First-principles data

* ScAlO3 perovskite [Pnma], Ru substituting for Al, 1 in 8: HLE17 calculated energy gap between occupied and unoccupied states 0.826 eV
* Y4Ru3Ni [I4/mmm], (100) surface, 9.5 Å film: HSE06 hybrid DFT electronic DOS in a window of about ±0.2 eV centered on the Fermi energy 0.573 states/eV per atom
* orthorhombic Cr$_{3}$MoC$_{2}$ [Fmm2]: RPA@r²SCAN ΔE$_{mix}$ vs. I4/mcm Cr$_{2}$C and I4/mcm Mo$_{2}$C 43.31 meV per atom
* monoclinic Ni$_{6}$CuAl$_{5}$ [C2/m], $\mathrm{Fe_{Ni}}$ center (next to 7 Al, 1 Cu and 6 Ni), 1-in-12 replacement: DFT (PBEsol) electronic DOS in a window of about ±0.4 eV centered on the Fermi energy 0.545 states/eV per atom